Simulation summary

| Formula | Space group | Case | Method | Mean density of states in a window of roughly ±0.4 eV centred on EF [states/eV per atom] |
|---|---|---|---|---|
| rhombohedral Ga₂Al₂N₃P | R3m, No. 160 | point defect P_Ga⁰ (next to 1 N), supercell of 32 atoms | v2-sregTM | 0.039 |